r²SCAN predicts that the (211) facet of lanthanum indium telluride (La2InTe) in Fm-3m has an electron work function of 3.09 eV.